First-principles data

CaHfRh2 (P4/mmm) was studied in r2SCAN meta-GGA, where its ε_2 at 0.5 eV excluding the intraband (Drude) term equals 88, its ε_2 at 0.75 eV excluding the intraband (Drude) term equals 56, its ε_2 at 1 eV excluding the intraband (Drude) term equals 31, its ε_2 at 1.25 eV excluding the intraband (Drude) term equals 17, its ε_2 at 1.5 eV excluding the intraband (Drude) term equals 15 and its ε_2 at 2 eV excluding the intraband (Drude) term equals 11.
WMnCo (Imma, no. 74) was studied in r2SCAN meta-GGA, where its ε_2 at 0.5 eV excluding the intraband (Drude) term equals 62, its ε_2 at 0.75 eV excluding the intraband (Drude) term equals 58, its ε_2 at 1 eV excluding the intraband (Drude) term equals 52, its ε_2 at 1.25 eV excluding the intraband (Drude) term equals 48, its ε_2 at 1.5 eV excluding the intraband (Drude) term equals 43 and its ε_2 at 2 eV excluding the intraband (Drude) term equals 30.
Within r2SCAN meta-GGA, CaRuRhB2 (I-4m2, no. 119) is found to have a closest Rh–B contact distance of 2.08 angstrom, a closest Ru–B contact distance of 2.08 angstrom and a closest Ca–B contact distance of 3.11 angstrom.
K3LaSc2Te6 (C2/m, no. 12) was studied in r2SCAN+rVV10, where its atomic volume equals 34 A^3/atom.
Within r2SCAN meta-GGA, La2Cu4AgGa3 (P-4m2, no. 115) is found to have an ε_2 at 0.5 eV excluding the intraband (Drude) term of 104, an ε_2 at 0.75 eV excluding the intraband (Drude) term of 52, an ε_2 at 1 eV excluding the intraband (Drude) term of 35, an ε_2 at 1.25 eV excluding the intraband (Drude) term of 26, an ε_2 at 1.5 eV excluding the intraband (Drude) term of 19 and an ε_2 at 2 eV excluding the intraband (Drude) term of 13.
Fe2Rh3Zn (P4/mmm) was studied in r2SCAN meta-GGA, where its small-sphere absorption in water over the 400–700 nm range equals 9.8 μm²/μm³ and its small-sphere absorption in water over the 700–1350 nm range equals 3.6 μm²/μm³.
Within r2SCAN meta-GGA, Sr2Ca2Zn3 (R-3m, no. 166) is found to have a Drude plasma energy ħΩ_p of 2.50 eV, a √⟨v_F²⟩ of 3.54 ×10⁵ m/s, a bulk resistivity × electron mean free path of 31.2 ×10⁻¹⁶ Ω m², a minimum plasma frequency of 2.40 eV, a max. plasma freq. of 2.55 eV and a ρλ product along the best axis of 29.6 ×10⁻¹⁶ Ω m².
Y2P (Pnma, no. 62) was studied in r2SCAN meta-GGA, where its Re ε_r at 633 nm wavelength equals 2.2 and its imaginary part of the dielectric function at 633 nm equals 11.
Within r2SCAN meta-GGA, Ag6CdF12 (R-3) is found to have an Ag magnetic moment of 0.41 μB.
Within r2SCAN+rVV10, AuSn4As3 (R3m, no. 160) is found to have an ε_2 at 0.5 eV excluding the intraband (Drude) term of 11, an ε_2 at 0.75 eV excluding the intraband (Drude) term of 9.4, an ε_2 at 1 eV excluding the intraband (Drude) term of 20, an ε_2 at 1.25 eV excluding the intraband (Drude) term of 18, an ε_2 at 1.5 eV excluding the intraband (Drude) term of 11 and an ε_2 at 2 eV excluding the intraband (Drude) term of 12.
ScMg5In2 (Amm2, no. 38) was studied in r2SCAN meta-GGA (remark: metallic, and in good metals electrons carry most of the heat), where its Pugh's ductility index (B/G) equals 2.64, its longitudinal wave speed c_L equals 4.49 km s⁻¹, its transverse speed of sound equals 2.25 km s⁻¹, its average sound speed v_avg equals 2.53 km s⁻¹, its Debye temperature θ_D equals 268 K and its minimal lattice thermal conductivity (k_min) equals 0.64 W/(m·K).
Within r2SCAN meta-GGA, CsHgAlF6 (Imma, no. 74) is found to have a V_zz at the Cs nucleus of 3.08 ×10²¹ V/m², an asymmetry parameter of the electric field gradient at Cs of 0.62, a magnitude of the Cs quadrupole coupling constant of 0.256 MHz, a highest-frequency Cs NQR line of 0.053 MHz, a V_zz at the Al nucleus of 1.82 ×10²¹ V/m² and an asymmetry parameter of the electric field gradient at Al of 0.03.
Within r2SCAN+rVV10, Rb3U2PuTe6 (C2/m, no. 12) is found to have an electron density-of-states effective mass of 6.9 m0, a N_c at room temperature of 4.6e+20 per cm³, a splitting between the lowest CB and the next like-spin CB of 0.00 eV, a m_dh* of 14 m0, a valence-band effective DOS at room temperature of 1.3e+21 per cm³ and an energy separation to the next valence band of the same spin of 0.00 eV.
Within r2SCAN+rVV10, Au4GeBi5 (C2/m, no. 12) is found to have an average net Bader charge per Au atom of -0.61 e, an average net Bader charge per Ge atom of 0.48 e and an average net Bader charge per Bi atom of 0.39 e.
Within r2SCAN meta-GGA, Sc3Ni7Ga2 (R-3m) is found to have a NN Ni–Ni separation of 2.38 angstrom, a closest Ni–Ga contact distance of 2.41 angstrom, a closest Sc–Ni contact distance of 2.79 angstrom and a closest Sc–Ga contact distance of 2.86 angstrom.
Within r2SCAN+rVV10, CsLiMgPo2 (I-4m2) is found to have an E_above_hull of 0.0 meV atom⁻¹, an atomisation energy per atom of 2.89 eV/atom, a theoretical density of 5.49 g/cc and a formation energy E_f calculated with spin–orbit coupling (SOC) of -0.978 eV/atom.
LaNiRhGaSb (P4/nmm, no. 129) was studied in r2SCAN meta-GGA, where its small-sphere absorption in water over the 400–700 nm range equals 20 μm²/μm³ and its small-sphere absorption in water over the 700–1350 nm range equals 6.6 μm²/μm³.
RbAg2AsO4 (I-42m, no. 121) was studied in HSE06 hybrid DFT, where its calculated energy gap equals 2.1 eV.
Ba5Sr4Ca3 (P-1, no. 2) was studied in r2SCAN meta-GGA, where its atomic volume equals 57 A^3/atom.
MoSb2 (Cmc2_1, no. 36) was studied in HSE06 hybrid DFT, where its calculated energy gap equals 0.0 eV.
Within r2SCAN+rVV10, Fr2RbScBr6 (Fm-3m) is found to have a conduction-band effective mass of 3.10 m0.
Within r2SCAN shifted to the HSE06 gap, TlHSO4 (P2_1/m, no. 11) is found to have a RI (long-wavelength limit) of 1.74, a clamped-ion dielectric permittivity ε(∞) of 3.01, a RI at 589 nm of 1.76, a birefringence in the long-wavelength limit of 0.056, a birefringence (λ = 589 nm) of 0.056 and a constringence of 45. In experiments on TlHSO4 (β), the refractive index is 1.653 (at 589 nm, least principal value).
ZrNbO4 (Cmmm) was studied in r2SCAN meta-GGA, where its effective mass of holes in the c direction equals 0.62 m0, its hole effective mass along b equals 4.0 m0 and its hole effective mass along [100] equals 7.2 m0.
Hf2RhPt (Cmcm, no. 63) was studied in r2SCAN meta-GGA, where its DOS(E_F) equals 0.43 per eV per atom.
Within r2SCAN+rVV10, Ca2ZnSb (Amm2) is found to have a DOS at the Fermi level (SOC included) of 0.24 per eV per atom.
Within r2SCAN+rVV10, C2H5Cd2N5O8S2 (P-1, no. 2) is found to have an E_f of -0.9 eV/atom.
Within r2SCAN meta-GGA, Ni2ZnAl (P4/mmm, no. 123) is found to have a reflectivity at 450 nm of 40 %, a reflectivity at 550 nm of 49 %, a reflectivity at 633 nm of 55 % and a reflectivity at 650 nm of 57 %.
CaCu2Si2 (I4/mmm, no. 139) was studied in r2SCAN meta-GGA, where its bulk elastic modulus equals 101 GPa. Measurements on it find a bulk modulus of 93 GPa.
Ti3InN (Cmcm, no. 63) was studied in r2SCAN meta-GGA, where its Re ε_r at 633 nm wavelength equals 3.2 and its imaginary part of the dielectric function at 633 nm equals 20.
Within r2SCAN+U, Cs2VF6 (Immm) is found to have an average Bader volume of Cs of 35.0 Å^3, an average Bader volume of V of 6.4 Å^3 and an average Bader volume of F of 16.0 Å^3.
NaBiCo2F8 (Cmmm) was studied in r2SCAN+U, where its atomic volume equals 14 A^3/atom.
LaIr4Ga6 (P-6m2, no. 187) was studied in r2SCAN meta-GGA, where its G-modulus equals 46.6 GPa, its modulus of elasticity in tension equals 128 GPa, its Poisson's ratio σ equals 0.37, its theoretical density equals 11.9 g/cc, its hydrostatic bulk modulus equals 162 GPa and its universal elastic anisotropy (A_U) equals 0.04.